Computed values

Calculations on the point defect Co_{Cu} in Al2CuNb [P4/mmm] (1/8 substitution) with HSE yield an electronic density of states near the Fermi level (within about 0.4 eV) of 0.224 states/eV per atom, a spin polarization ratio near the Fermi energy of -13.64 %, a M_tot per cell of 2.732 Bohr magnetons and a highest spin magnetic moment among all atomic sites of 2.206 Bohr magnetons.
With r2SCAN+rVV10+SOC, we obtain for the point defect Pb_{Al} in AlC2MgV4 [P-6m2] (1/4 substitution) an electronic density of states near the Fermi level (within about 0.4 eV) of 0.631 states/eV per atom.
With SCAN+rVV10, we obtain for D88 Si3Zr5 an electronic density of states near the Fermi level (within about 0.4 eV) of 0.487 states/eV per atom.
With r²SCAN, we obtain for the (100) surface of CaPt3P [I4mm] (4.0 Å film) a work function of 3.8 eV.
Calculations on the point defect V_{Nb}⁰ in MoNbSi [Pnma] (24-atom host supercell, chemical potentials taken from the elemental phases) with HSE (remark: doubtful: it includes the strain energy of another functional's geometry) yield a defect formation enthalpy ΔHf of 3.1 eV.
Calculations on a neutral La interstitial in BaLaBi [I4/mmm] (30-atom cell, from the pure elements) with r2SCAN+SOC (remark: doubtful: it includes the strain energy of another functional's geometry) yield a defect formation enthalpy ΔHf of 2.0 eV.
With BEEF-vdW, we obtain for AgAl4Ba2Mg [C2/m] an electronic density of states near the Fermi level (within about 0.4 eV) of 0.665 states/eV per atom and a ΔE_mix vs. R-3m BaAgAl2 and R-3m BaMgAl2 of -1.170 meV per atom.
Calculations on Ca3CuRh(001) [Pmmn] (film thickness 6.5 Å) with HSE (remark: doubtful: it includes the strain energy of another functional's geometry) yield a surface energy γ of 0.5 J m-2.
Calculations on Si2TiW [Pmn21] with rev-vdW-DF2 (remark: doubtful: it includes the strain energy of another functional's geometry) yield a formation enthalpy of -0.4 eV/atom.
With GGA-PBEsol, we obtain for the (10-11) surface of Y2Se3 [R-3c] (8.8 Å film) a surface energy γ of 0.3 J m-2.
Calculations on Cd substituting for Mg (12-fold site) in Mg2Ge [P4/nmm] (1 in 16) with DFT-LDA (remark: doubtful: it includes the strain energy of another functional's geometry) yield an energy of substitution of 0.4 eV.
Calculations on a (100) film of LuZnSn2 (about 8 Å thick, with Y for the outermost Lu) with HSE yield a theoretical E_gap of 0.0 eV.
Calculations on the point defect Cu_{Ge} (next to 4 Ge, 1 Nb, 5 Si and 4 Ti) in Ge5NbSi3Ti3 [P2] (1/15 substitution) with r2SCAN+SOC yield an electronic density of states near the Fermi level (within about 0.4 eV) of 0.362 states/eV per atom.
With WC, we obtain for Co substituting for Fe (8-fold site) in Fe3Ni [P2/m] (16.7% Co) an electronic density of states near the Fermi level (within about 0.4 eV) of 0.979 states/eV per atom, a spin polarization ratio near the Fermi energy of -45.79 %, a M_tot per cell of 15.96 Bohr magnetons and a highest spin magnetic moment among all atomic sites of 2.612 Bohr magnetons.
Calculations on the point defect V_{F}⁰ (site 2 of 3) in F7FrY2 [Cmmm] (30-atom host supercell, chemical potentials taken from the elemental phases) with GGA-PBEsol yield a defect formation enthalpy ΔHf of 6.6 eV.
Calculations on GeS2Sc4Sn [P2/m] with GGA-PBEsol yield a unit-cell edge length a of 6.081 Å, a cell length b of 3.715 Å, a c of 7.224 Å, a ρ of 4.666 g/cm^3, an average nearest-neighbor distance of 2.604 Å and an avg. distance from Sn to its 6 NNs of 2.885 Å.